First-principles data

MoIn26SnP26 [F-43m] by r²SCANh → D_calc 4.75 g cm⁻³, formation energy ΔEcp relative to the most competing phases 127 meV per atom